compound, symmetry, system, method, density of states within about 0.2 eV of the Fermi level [states/eV per atom]
(010)-oriented NbWMo2 surface, Immm, film thickness 9.0 Å, vdW-DF3-opt2, 0.732